* Nb-Mg compound Nb2Mg in I4/mmm: optB88-vdW density of states N(E) averaged over approximately EF ± 0.2 eV 1.206 states/eV per atom, average vF 3.053 10⁵ m/s
* barium calcium tantalum oxide BaCaTa2O6 in P4/mmm: r2SCAN+rVV10 density of states N(E) averaged over approximately EF ± 0.2 eV 0.241 states/eV per atom
* sodium lithium nickel hydride Na2LiNiH6 in Fm-3m, under an applied pressure of 3 GPa: AM05 density of states N(E) averaged over approximately EF ± 0.2 eV 0.252 states/eV per atom
* Hf-Mo compound Hf7Mo in P4/mmm: HSE06 density of states N(E) averaged over approximately EF ± 0.2 eV 1.064 states/eV per atom
* magnesium cerium nickel phosphide MgCeNi2P2 in P-3m1: HSE06 density of states N(E) averaged over approximately EF ± 0.2 eV 0.116 states/eV per atom
* Nb in Im-3m, +5.4% shear strain between [110] and [001]: MS1 density of states N(E) averaged over approximately EF ± 0.2 eV 1.492 states/eV per atom, average vF 5.654 10⁵ m/s
* rutile TaO2, -3.6% biaxial (110) strain at constant perpendicular cell length: optB88-vdW density of states N(E) averaged over approximately EF ± 0.2 eV 0.332 states/eV per atom
* hafnium zirconium boride HfZrB4 in P6/mmm, (10-10) biaxial strain, ε = -2%: r2SCAN density of states N(E) averaged over approximately EF ± 0.2 eV 0.097 states/eV per atom, E_strained − E_unstrained 16.31 meV per atom, direction-averaged in-plane stress σip (positive for tension) -13.48 GPa
* GePtS2Te2 in P-3m1: r2SCAN density of states N(E) averaged over approximately EF ± 0.2 eV 0.532 states/eV per atom
* In2NP in P4/nmm, under an applied pressure of 2 GPa: vdW-DF density of states N(E) averaged over approximately EF ± 0.2 eV 0.334 states/eV per atom
* Nb-Mo-Pd compound Nb6MoPd in I4/mmm, (110) biaxial strain, ε = -0.5%: r2SCAN density of states N(E) averaged over approximately EF ± 0.2 eV 0.733 states/eV per atom, E_strained − E_unstrained 0.834 meV per atom, direction-averaged in-plane stress σip (positive for tension) -1.305 GPa
* Co-Cu compound Co3Cu in P6_3/mmc: SCAN+rVV10 (remark: doubtful: the average over energy may be far from the value at the Fermi level itself, and can even change the other way) density of states N(E) averaged over approximately EF ± 0.2 eV 0.635 states/eV per atom
* Ag-Al compound AgAl3 in P6_3/mmc, cell parameters taken from RuAl3: r2SCAN density of states N(E) averaged over approximately EF ± 0.2 eV 0.428 states/eV per atom, elastic constant C11 173.0 GPa, elastic constant C12 233.8 GPa, elastic constant C13 101.4 GPa, elastic constant C33 182.1 GPa, elastic constant C44 3.33 GPa
* rubidium samarium oxide RbSmO2 in R-3m: r2SCAN density of states N(E) averaged over approximately EF ± 0.2 eV 1.321 states/eV per atom, average vF 0.245 10⁵ m/s, spin polarisation near the Fermi level 100 %, largest on-site spin moment 4.882 μB
* Ag-Sn compound AgSn in P4mm: r2SCAN (remark: doubtful) density of states N(E) averaged over approximately EF ± 0.2 eV 0.305 states/eV per atom, energy relative to the CsCl-type phase -57.88 meV per atom
* D022 NbAl3 in I4/mmm, shear strain of +0.75% between the [100] and [001] directions: HISS density of states N(E) averaged over approximately EF ± 0.2 eV 0.114 states/eV per atom, E_strained − E_unstrained 0.339 meV per atom, shear stress 0.928 GPa
* Mn-Fe-Ni compound Mn2Fe2Ni3 in Imm2: PBEsol (remark: doubtful) density of states N(E) averaged over approximately EF ± 0.2 eV 1.340 states/eV per atom, spin polarisation near the Fermi level -20.45 %, largest on-site spin moment 1.846 μB
* Mn-Ga-Al compound Mn4GaAl in Cmmm: r2SCAN density of states N(E) averaged over approximately EF ± 0.2 eV 1.000 states/eV per atom
* Zr-Ti-Ir compound Zr3Ti3Ir2 in R32: OFR2 density of states N(E) averaged over approximately EF ± 0.2 eV 1.232 states/eV per atom
* copper tin oxide CuSnO2 in Imma: rVV10 (remark: not the ground state) density of states N(E) averaged over approximately EF ± 0.2 eV 0.370 states/eV per atom, spin polarisation near the Fermi level 14.39 %, largest on-site spin moment 0.422 μB
* Co2Mo2Si3Ge in P4mm: r2SCAN density of states N(E) averaged over approximately EF ± 0.2 eV 0.748 states/eV per atom
* hexagonal EuCl3: r2SCAN density of states N(E) averaged over approximately EF ± 0.2 eV 1.569 states/eV per atom, spin polarisation near the Fermi level 99.16 %, largest on-site spin moment 6.066 μB
* zirconium hafnium palladium silicide Zr2HfPdSi4 in Pm, [100] axis strained uniaxially by +3.6%: revTPSS density of states N(E) averaged over approximately EF ± 0.2 eV 0.411 states/eV per atom
* Cr-Ir compound CrIr3 in Pm-3m, [111] axis strained uniaxially by -0.75%: PBEsol density of states N(E) averaged over approximately EF ± 0.2 eV 0.700 states/eV per atom, average vF 5.868 10⁵ m/s, spin polarisation near the Fermi level 39.99 %, largest on-site spin moment 1.582 μB, E_strained − E_unstrained 1.696 meV per atom, tension-positive uniaxial stress -5.259 GPa